## GeO2 [C2221], (1 1 0) facet, film thickness 13.2 Å
GGA-PBEsol results
mean distance to the nearest neighbour: 1.721 Å
distance between the film's outermost nuclei: 12.56 Å
shortest distance between two atoms: 1.647 Å

## HfZrTiSe6 [R3], sheet, 1 layer
MACE-MPA-0 (machine-learned potential) results
remark: doubtful: it includes the strain energy of another functional's geometry
formation energy: -1.3 eV/atom

## SnPbGe2 [Pmn21], (100) surface, 6.6 Å film
GGA-PBEsol results
density of states within about 0.2 eV of the Fermi level: 0.390 states/eV per atom

## RbKTiCl6 [F-43m], Rb_i^{0}, 36-atom simulation cell
r²SCAN results
net spin moment of the cell: 1 μB
largest spin moment on one atom: 0.264 μB

## Pb4SnSe5 [R-3m], (0 1 0) facet, film thickness 4.3 Å
GGA-PBEsol results
mean distance to the nearest neighbour: 2.791 Å
distance between the film's outermost nuclei: 2.011 Å
shortest distance between two atoms: 2.723 Å

## Ba2WTeO8 [I-4]
r²SCANh results
calculated band gap: 4.6 eV

## HfNbCN [R3m], neutral B interstitial, 28-atom cell
r²SCAN results
density of states within about 0.4 eV of the Fermi level: 0.305 states/eV per atom

## ScAlN2 [P4/mmm], neutral Sc vacancy, 64-atom cell, from the pure elements
PET-OMat-S (machine-learned potential) results
formation energy: 8.7 eV

## AuZn [P63/mmc], (10-10) surface, 6.8 Å film
rev-vdW-DF2 results
density of states within about 0.2 eV of the Fermi level: 0.289 states/eV per atom

## Pb3S2Se [P-3m1]
PET-OMat-S (machine-learned potential) results
lowest optical phonon at the zone centre (negative if imaginary): 32.86 cm⁻¹

## NbMoSe4 [P-6m2], W substituting for Mo, 1 in 4
GFN1-xTB (tight binding) results
remark: doubtful: it relaxed to a cell whose proportions differ from the given one's by over 8%
density of states within about 0.4 eV of the Fermi level: 0.529 states/eV per atom

## Ca2Y2CAs2 [P-6m2], Va_C^{0}, pure-element reservoirs, 28-atom supercell
PET-MAD-S 1.6 (machine-learned potential) results
formation energy: 0.5 eV